First-principles data

Within GGA-PBEsol, PtCoGeSi in Pm is found to have a ⟨d⟩ from the Co site to its 10 NNs of 2.536 Å.